Calculated properties

Within r²SCAN+rVV10, YRhGaSb3 in #12 is found to have a magnetic moment per atom of 0.00 μB per atom.
Mg2Ta2O5 in #148 was studied in r2SCAN, where its magnetic moment per atom equals 0.00 μB per atom.
Within r2SCAN, Fe3Rh4In in #123 is found to have a magnetic moment per atom of 0.00 μB per atom.
Ni4AgZn4Al in #123 was studied in r²SCAN+rVV10 (remark: the magnetic order is undecided), where its magnetic moment per atom equals 0.04 μB per atom.